VSe$_{2}$ in No. 164 by PBE+D3(BJ) → magnetization M 0.16 μ_B/atom
CuScAsCl in R3m, sheet, 2 layers by DFT (LDA) → magnetization M 0.00 μ_B/atom
Heusler Ni$_{2}$MnGe(110) slab, slab thickness = 8.2 Å by DFT (LDA) → magnetization M 1.10 μ_B/atom
EuTe(001) slab in No. 225, slab thickness = 6.4 Å by revPBE → magnetization M 3.50 μ_B/atom